| compound | symmetry | theory | result |
|---|---|---|---|
| sodium rhodium neptunium selenide (Na2RhNpSe4) | P2/m, #10 | r2SCAN shifted to the HSE06 gap | refractive index extrapolated to infinite wavelength 3.42; clamped-ion dielectric permittivity ε(∞) 11.7; refractive index at 589 nm 2.57; zero-frequency electronic birefringence Δn(0) 1.037; birefringence (λ = 589 nm) 0.936; photon energy at which the direct absorption coefficient reaches 1 μm⁻¹ 0.86 eV |
| Sn3Se2I2 | C2/m, #12 | r2SCAN+rVV10 shifted to the HSE06 gap | refractive index extrapolated to infinite wavelength 3.53; clamped-ion dielectric permittivity ε(∞) 12.5; refractive index at 589 nm 4.47; zero-frequency electronic birefringence Δn(0) 0.545; birefringence (λ = 589 nm) 1.193; photon energy at which the direct absorption coefficient reaches 1 μm⁻¹ 1.02 eV |
| Pd2SeBr2 | I4_1/amd, #141 | r2SCAN+rVV10 shifted to the HSE06 gap | refractive index extrapolated to infinite wavelength 2.46; clamped-ion dielectric permittivity ε(∞) 6.05; refractive index at 589 nm 3.42; zero-frequency electronic birefringence Δn(0) 0.473; birefringence (λ = 589 nm) 1.747; photon energy at which the direct absorption coefficient reaches 1 μm⁻¹ 2.07 eV |
| CsCrP2Se7 | C2, #5 | r2SCAN+rVV10 shifted to the HSE06 gap | refractive index extrapolated to infinite wavelength 2.50; clamped-ion dielectric permittivity ε(∞) 6.23; refractive index at 589 nm 2.77; zero-frequency electronic birefringence Δn(0) 0.254; birefringence (λ = 589 nm) 0.420; photon energy at which the direct absorption coefficient reaches 1 μm⁻¹ 2.49 eV |
| C7H12Cl3NO4 | P-1, #2 | r2SCAN+rVV10 shifted to the HSE06 gap | refractive index extrapolated to infinite wavelength 1.62; clamped-ion dielectric permittivity ε(∞) 2.62; refractive index at 589 nm 1.64; zero-frequency electronic birefringence Δn(0) 0.097; birefringence (λ = 589 nm) 0.103; V-number 58 |
| CuMgSi4O10 | P4/ncc, #130 | r2SCAN shifted to the HSE06 gap | refractive index extrapolated to infinite wavelength 1.59; clamped-ion dielectric permittivity ε(∞) 2.52; refractive index at 589 nm 1.60; zero-frequency electronic birefringence Δn(0) 0.036; birefringence (λ = 589 nm) 0.041; V-number 67 |
| potassium lithium lead fluoride (K3Li2PbF9) | P-3m1, #164 | r2SCAN shifted to the HSE06 gap | refractive index extrapolated to infinite wavelength 1.48; clamped-ion dielectric permittivity ε(∞) 2.19; refractive index at 589 nm 1.49; zero-frequency electronic birefringence Δn(0) 0.021; birefringence (λ = 589 nm) 0.025; V-number 49 |
| RbCo2SbCl8 | R-3 | r2SCAN+U+rVV10 shifted to the HSE06 gap | refractive index extrapolated to infinite wavelength 1.93; clamped-ion dielectric permittivity ε(∞) 3.71; refractive index at 589 nm 2.00; zero-frequency electronic birefringence Δn(0) 0.020; birefringence (λ = 589 nm) 0.024; V-number 17 |
| NiRuSbO6 | P-31c | r2SCAN+U shifted to the HSE06 gap | refractive index extrapolated to infinite wavelength 2.49; clamped-ion dielectric permittivity ε(∞) 6.18; refractive index at 589 nm 2.83; zero-frequency electronic birefringence Δn(0) 0.252; birefringence (λ = 589 nm) 0.372; photon energy at which the direct absorption coefficient reaches 1 μm⁻¹ 2.33 eV |
| C9H11NO3S | P-1, #2 | r2SCAN+rVV10 shifted to the HSE06 gap | refractive index extrapolated to infinite wavelength 1.73; clamped-ion dielectric permittivity ε(∞) 2.98; refractive index at 589 nm 1.75; zero-frequency electronic birefringence Δn(0) 0.135; birefringence (λ = 589 nm) 0.145; V-number 37 |
| C6H4BO2Cl | C2/c, #15 | r2SCAN+rVV10 shifted to the HSE06 gap | refractive index extrapolated to infinite wavelength 1.77; clamped-ion dielectric permittivity ε(∞) 3.12; refractive index at 589 nm 1.81; zero-frequency electronic birefringence Δn(0) 0.419; birefringence (λ = 589 nm) 0.466; V-number 25 |
| lead magnesium tin bromide (PbMgSn2Br8) | P2/m, #10 | r2SCAN shifted to the HSE06 gap+SOC | refractive index extrapolated to infinite wavelength 2.24; clamped-ion dielectric permittivity ε(∞) 5.02; refractive index at 589 nm 2.41; zero-frequency electronic birefringence Δn(0) 0.030; birefringence (λ = 589 nm) 0.009; photon energy at which the direct absorption coefficient reaches 1 μm⁻¹ 2.72 eV |
| rubidium silver chloride (Rb2AgCl7) | C2/m, #12 | r2SCAN+rVV10 shifted to the HSE06 gap | refractive index extrapolated to infinite wavelength 2.11; clamped-ion dielectric permittivity ε(∞) 4.47; refractive index at 589 nm 2.45; zero-frequency electronic birefringence Δn(0) 0.174; birefringence (λ = 589 nm) 0.770; photon energy at which the direct absorption coefficient reaches 1 μm⁻¹ 1.74 eV |
| calcium hafnium vanadium oxide (CaHfV2O8) | I-4m2, #119 | r2SCAN shifted to the HSE06 gap | refractive index extrapolated to infinite wavelength 2.10; clamped-ion dielectric permittivity ε(∞) 4.42; refractive index at 589 nm 2.16; zero-frequency electronic birefringence Δn(0) 0.181; birefringence (λ = 589 nm) 0.196; V-number 25 |
| Na4HgSb2 | R-3m | r2SCAN+rVV10 shifted to the HSE06 gap | refractive index extrapolated to infinite wavelength 2.65; clamped-ion dielectric permittivity ε(∞) 7.03; refractive index at 589 nm 3.41; zero-frequency electronic birefringence Δn(0) 0.953; birefringence (λ = 589 nm) 2.006; photon energy at which the direct absorption coefficient reaches 1 μm⁻¹ 1.82 eV |
| BaAlSi5O2N7 | P1, #1 | r2SCAN shifted to the HSE06 gap | refractive index extrapolated to infinite wavelength 1.90; clamped-ion dielectric permittivity ε(∞) 3.60; refractive index at 589 nm 1.93; zero-frequency electronic birefringence Δn(0) 0.030; birefringence (λ = 589 nm) 0.031; V-number 45 |